Computed values

We ran r2SCAN, static, by perturbation theory on KCdAs3O6 (space group P3c1) and found that its powder's static d is 11.19 pm/V and its static d for like polarisations in the best direction is 15.93 pm/V.